compound, symmetry, case, theory, remark, result
YAg2In, Fm-3m, r2SCAN structure, DFT-r2SCAN, -, G/A (ballistic) across (001) 0.446 ×10¹⁵ S/m²; G/A (ballistic) across (110) 0.446 ×10¹⁵ S/m²; G/A (ballistic) across (111) 0.476 ×10¹⁵ S/m²
otherwise H-passivated 4H-SiC(0001) surface with bilayer-high steps, -, "reaction Br* + H* → HBr(g) (recombinative desorption) at an atom of a step's edge and a top atom bonded to it (C-Br and Si-H), 2.62 nm² cell", transition-state theory on RPBE//r2SCAN+rVV10, r2SCAN+rVV10 missed its lab check on barriers; a spin crossing wasn't calculated; a structure isn't fully relaxed; its electronic state is in doubt, lg(k/s⁻¹) at 1100 °C 7.3; lg(k/s⁻¹) at 1350 °C 8.3; lg(k/s⁻¹) at 1600 °C 9.1
cyclo[C(CHC)CCHCHCH]* + * → cyclo[C(CHC)CCCHCH]* + H* over Rh(211), -, -, optB88-vdW//rev-vdW-DF2, the same calculation in rev-vdW-DF2 missed its lab check, activation energy from the adsorbed reactant 0.75 eV
amorphous Ru80B20, -, "melt-quenched, atoms at rest", LDA + Kubo-Greenwood on PBEsol geometries, the same calculation in r2SCAN missed its lab check on glasses; a learned potential made the glass, residual resistivity 100 μΩ·cm
"polar orthorhombic ZrO2 doped with 12.5% Ce (cation-site basis), dopant-ordered by filling adjacent cation planes perpendicular to the Pca2_1 c axis in turn", -, "stress-free, Zr28Ce4O64 cell", DFT (LDA), -, "average low-frequency dielectric constant at constant strain 29.0; κ along the long axis a (static, fixed strain) 23.8; low-frequency dielectric constant along [010], clamped cell 29.0; ε_33^S (static, polar axis c) 34.3"
amorphous HfO2 surface with OH at an areal density of 6.7 nm⁻², -, "C atom (bonded to 2 O and C) of intact adsorbed acetic acid, coverage 0.84 per nm²", r2SCAN on r2SCAN+rVV10 geometries, "one small patch, and a learned potential made the glass; less sure, as electrons probably drifted into a level that the hole pulls down", atoms-in-molecules (AIM) charge on C with the core vacancy present and its charge counted 0.43 e; adsorbate Bader electron gain in the core-hole state (overstates charge transfer) 0.37
F* on Al/Ir-terminated IrAl(110), -, "2.0 F atoms/nm², most stable site", RPBE on rescaled rev-vdW-DF2 geometries, "the same calculation in rev-vdW-DF2 missed its lab check on pure metals; has an imaginary mode, so a lower structure may lie near", "adsorption energy (F taken from gaseous HF minus ½ H2, negative if exothermic) -0.58 eV"
gas-phase reaction between Zn(CH3)2 and SiCl2 yielding the insertion product Zn(SiCl2CH3)(CH3), -, -, ωB97M-V//ωB97X-D3(BJ), -, enthalpy change of the reaction at 298 K -177.0 kJ mol⁻¹; ΔG_r at 1 bar and 100 °C -120.6 kJ mol⁻¹; ΔG_r at 1 bar and 200 °C -104.9 kJ mol⁻¹; ΔG_r at 1 bar and 300 °C -89.3 kJ mol⁻¹; ΔG_r at 1 bar and 400 °C -73.7 kJ mol⁻¹
Si–H oxidation in SiH(SiH3)2–H (Si model cluster) by HO2⁻(aq), -, "1 further explicit water, etchant at 1 mol/L, multistep oxidation", r2SCAN-D4/SMD//B3LYP-D4, "this method missed its lab check; with so few waters the separated reactants lie too high, so the etchant seems too reactive", ΔG‡ at 25 °C (maximum rise in G from the reactants or any prior minimum) 24.2 kJ mol⁻¹; lg(k/s⁻¹) per bond from Eyring theory at 25 °C and c(etchant) = 1 mol/L 8.6
anatase TiO2 supercell of 8 formula units with 2 Al and 2 Ta substituting for Ti, -, "lowest arrangement found, stress-free, space group C222, the ideal anatase cell's axes a ≤ b, single domain at 0 K and fixed strain", DFT-PBEsol, the same calculation in r2SCAN+rVV10 missed its lab check, smallest principal value of the zero-frequency dielectric tensor 20.1; intermediate principal static relative permittivity 30.9; maximum static dielectric eigenvalue ε_max 35.5
"Mo (110), bare", -, "reaction BuPO3H2 → C4H10O3P* + H* (by C-H scission; BuPO3H2 = butylphosphonic acid), 1.12 nm² cell", r2SCAN+rVV10, this method missed its lab check on barriers, reaction barrier from the adsorbed state 0.75 eV; apparent activation energy relative to the separated reactants -1.27 eV
"GaN(0001), with OH on three in four of the top Ga atoms and H2O on the rest", -, "reaction OH* + aniline → NHPh* + H2O, 1.05 nm² cell", r2SCAN+rVV10, other bonds change too; the polar slab has an unscreened field; the slab has a lower form, d_TS(H–O) of the bond formed in the reaction 1.17 Å; d_TS(Ga–N) of the bond formed in the reaction 2.00 Å; N–H separation at the saddle point for the bond that breaks 1.28 Å; Ga–O separation at the saddle point for the bond that breaks 2.82 Å; lower bound for the imaginary normal-mode frequency of the first-order saddle point 431 cm⁻¹; zero-point correction to the TS energy referenced to the separated reactants 0.01 eV
AlRu, "Pm-3m, no. 221", "Al vacancy at the antiphase boundary on (112), with a shift of 1/2[11-1], after sliding sideways from the ideal structure", RPBE on r2SCAN geometries, not checked against measurements, "ΔE_seg (site adjacent to the fault plane, nearest position, negative = segregation favored) -1.853 eV"
Si–N bond cleavage in Si(NH2)3-NHSi(CH3)3 (a cluster model of SiCN) by OH⁻ in aqueous solution, -, "3 further explicit waters, etchant at 1 mol/L, associative path", ωB97M-V/C-PCM//B3LYP-D4, this method missed its lab check; the change with temperature is unreliable; ωB97M-V's Si-N barriers are far below those from measured etch rates, lg(k/s⁻¹) per bond from Eyring theory at 80 °C and c(etchant) = 1 mol/L -1.1
a-In–Ga–Zn–O with cation ratio In:Ga:Zn = 1:2:1, -, "O atom (neighbours Ga at 1.81 Å (which has 4 O), In at 2.10 Å (5 O), In at 2.19 Å (6 O); 2.87 Å from the defect) at an O vacancy (charge +2; the missing O was bonded to 1 In, 1 Ga and 1 Zn; nearest metals Zn at 2.1 Å, Ga at 2.7 Å, In at 2.9 Å, Zn at 3.4 Å and Ga at 3.5 Å), 1 eV broadening, energy scale calibrated to ZnO's measured peak", r2SCAN with a full core hole, not checked against measurements; a learned potential made the glass; includes a lasting rearrangement of the glass, "O K-edge XANES peak height (absolute cross section, peak 1 of 3) 1.00 Mb; O K-edge XAS intensity at the top of peak 2 of 3 (as a cross section) 0.92 Mb; O K-edge NEXAFS cross section at the 3rd of 3 maxima 0.34 Mb"
AlN, -, "point defect Ti_Al, neutral, 1 unpaired electron, 1e20 defects/cm³", PBEsol (partly with r2SCAN force constants) + T-matrix and Boltzmann transport, the same calculation in r2SCAN missed its lab check; leaves out scattering by the defect's spin or reorientation; the force constants are rough; sensitive to a small gap between the defect's levels, in-plane (⊥ c) lattice thermal conductivity at room temperature 145 W/m·K; lattice thermal conductivity along the c axis at room temperature 142 W/m·K
GaInZnO4, "R3m, no. 160", point defect Cr_i, DD-RSH-CAM, a lower state may be missing; the guest may have taken a host atom's site; this method missed its lab check on levels, zero-phonon line (ZPL) for electron capture at q = +4 3.25 eV; reorganization energy for electron capture by the q = +4 defect 1.61 eV; photoluminescence peak energy for radiative recombination of a conduction-band electron with the defect in charge state +4 1.64 eV; FWHM at room temperature of the luminescence from electron capture by a centre of charge +4 0.88 eV
In2Ir, "Fddd, no. 70", axes a < b < c, DFT-r2SCAN, -, a-axis lattice constant 5.357 Å; lattice parameter b 9.912 Å; cell length c 18.066 Å
Dy2O3, Ia-3, "B on Dy's site, on the 8a site with 6 O neighbours at a mean 2.28 Å", DD-RSH-CAM, the carriers may be the host's own; a charge may not be stable; the host's gap may be too wide; 4f levels left out, transition level (4+/3+) above E_v 1.63 eV; transition level (4+/3+) below E_c 5.11 eV
regular Ga-O bond near the a-Al2O3/a-InGaZn4O7 interface, -, "0.3 Å into the amorphous InGaZn4O7 from interface 1, total charge 0, reaction: Ga-O + H2 → Ga-H + H-O", RPBE, one path at one site in one model; an end point may not be fully relaxed; the products have a lower arrangement; not checked against measurements, ΔE_FS vs. neutral site + H2(g) 2.08 eV
Si, -, "point defect N_i, charge -1, C2 symmetry", PBEsol at r2SCAN's lattice, -, "mean bond length d_N–Si from the defect N to its 2 nearest Si atoms (64-atom host supercell, 1×1×1 k-mesh) 1.668 Å"
gaseous Mg(iPr-amd)⁻, -, "singlet, anion of: (N,N'-diisopropylacetamidinato)magnesium", ωB97X-D3(BJ), -, shortest Mg–N bond length (central atom to ligand) 2.210 Å; longest Mg–N distance from the central atom to a ligand 2.230 Å; angle N-Mg-N 60 deg
vacant O site near the boundary between non-crystalline La2O3 and non-crystalline SiO2, -, "1.8 Å into the amorphous La2O3 from interface 1, total charge 0, reaction: the O vacancy + H2 → 2 H on its cations", DFT-HSE06, one path at one site in one model; the products have a lower arrangement; not checked against measurements, energy of reaction (final minus initial state) -2.45 eV
bixbyite Y2O3, -, "point defect H_i, charge -1, C3 symmetry", RPBE at r2SCAN's lattice, -, ⟨d(H–Y)⟩ over 4 Y neighbors of the defect H 2.304 Å
an isolated pair of neutral Co atoms, -, "lowest electronic state found, classical scattering by the repulsive part of the potential, by centre-of-mass energy", scalar-relativistic ωB97M-V, not checked against measurements, momentum-transfer cross section at 100 eV 3.05 Å²; momentum-transfer cross section at 300 eV 1.91 Å²; momentum-transfer cross section at 1000 eV 1.04 Å²; momentum-transfer cross section at 3000 eV 0.558 Å²
the reaction Si2H6* → SiH3SiH2* + H* on Si-terminated CoSi2(111) precovered with 16.1 Si per nm², -, 1.12 nm² cell, harmonic transition-state theory on optB88-vdW//rev-vdW-DF2, the same calculation in rev-vdW-DF2 missed its lab check on clean surfaces' barriers, log10 of the forward rate constant in s⁻¹ at 200 °C 6.2; log10 of the forward rate constant in s⁻¹ at 300 °C 7.3; log10 of the forward rate constant in s⁻¹ at 400 °C 8.0; log10 of the backward rate constant in site⁻¹ s⁻¹ at 300 °C and unit coverages 0.0; log10 of the reactive sticking coefficient at 300 °C -4.4
W/Co(0001) surface alloy with 0.25 ML W in the top layer, -, -, RPBE, the added element's arrangement is assumed, "surface d-band centre of Co, referenced to the Fermi energy -1.33 eV; surface d-band centre of W, referenced to the Fermi energy -0.61 eV"
one HF molecule on free-standing monolayer h-BN with a triangular nine-atom hole (six B and three N) whose 9 rim atoms each carry one H, -, -, RPBE-D3(0) on r2SCAN+rVV10 geometries, "r2SCAN+rVV10 missed its lab check on the few such cases measured; a lower path may be missing; partly strain, at r2SCAN+rVV10's lattice constant; only a gas that has settled in a well meets a barrier", E_TS − E_sheet − E_gas for permeation -0.202 eV
"cerium-doped ZrO2 in the polar Pca2_1 phase, Ce on 6.25% of cation sites", -, "(001) film at -1% biaxial strain, one quasi-random Zr30Ce2O64 cell, uniform polarization reversal with oxygen crossing the cation planes, through Pbcm", r2SCAN+rVV10, -, transition-state cell volume normalised by the number of cation sites 33.31 Å³; calculated electronic band gap (at the transition state) 2.41 eV
the gas-phase dissociative ionization e⁻ + BaMe → Ba + CH3⁺ + 2 e⁻, -, -, PBE0-D3(BJ)//ωB97X-D3(BJ), not checked against measurements, 0 K thermochemical threshold energy 11.91 eV
"loss of one H atom from adsorbed AlHCl to the Ru(0001) surface, leaving AlCl* and H*", -, -, harmonic transition-state theory on RPBE//rev-vdW-DF2, -, log10 of the backward rate constant in site⁻¹ s⁻¹ at 300 °C and unit coverages 12.5
MoBr2* + H* → MoBr* + HBr* on the Mo/N-terminated β-Mo2N(001) surface, -, -, RPBE//rev-vdW-DF2, this method puts whole depositions too far uphill, reaction energy with each species adsorbed separately 1.98 eV